Simulation summary

We ran DSH on tetragonal Na2ZnSiS4 (#82) (same cell size and shape as Na2ZnSiSe4) and found that its theoretical E_g^dir is 4.821 eV.
We ran r2SCAN on HfTiO4 (P2/c) and found that its avg. NN distance at the Ti site (6 neighbors) is 1.972 Å.
When tetragonal zirconium arsenide (Zr2As) (#139) (ε_[001] = -1%, uniaxial) is calculated with PBEsol, the theoretical E_g is 0.00 eV.
We ran LDA on hexagonal lithium vanadium telluride (LiVTe2) (#194) (+1% (0001) biaxial strain) and found that its volume per atom is 20.4 Å3/atom.
When trigonal Hg2Cd4S3Se3 (#156) (same cell size and shape as Hg2Zn4S3Se3) is calculated with HSE06, the theoretical E_g^dir is 1.207 eV.
When rhombohedral HfSeH2 (#166) (-2% (0001) biaxial strain) is calculated with r2SCAN+D3(BJ), the volume per atom is 12.3 Å3/atom.
When monoclinic lutetium aluminum chloride (LuAlCl6) (#5) is calculated with r2SCAN+D3(BJ), the volume per atom is 25.3 Å3/atom.
When monoclinic SrZn2Bi2 intermetallic (#12) is calculated with r2SCAN, the N(E) within ~0.4 eV of E_F is 0.073 states/eV per atom and the Γ-point frequency of the computational cell's topmost phonon branch is 155.1 cm^-1.
When rhombohedral magnesium phosphide (MgP3) (#166) is calculated with HSE06 (remark: doubtful: it includes the strain energy of another functional's geometry), the formation energy is -0.18 eV/atom.
When cubic CaSrMgMoO6 (#216) is calculated with r2SCAN, the average electron effective mass is 1.10 mₑ.
We ran HSE06 on InSb-IV (Cmcm) (-1.2% uniaxial strain along [100]) and found that its N(E) within ~0.4 eV of E_F is 0.298 states/eV per atom.
When cubic NbCo4Ga intermetallic (#216) is calculated with HSE06, the volume per atom is 11.7 Å3/atom.